| Crystal | Symmetry | System | Method | Surface energy [J/m2] |
|---|---|---|---|---|
| zinc-blende FeN | F-43m | (110) surface, 7.5 Å film | PBE | 1.4 |
| CdPb4STe4(11-20) | No. 160 | 4.4 Å film | r²SCAN | 0.2 |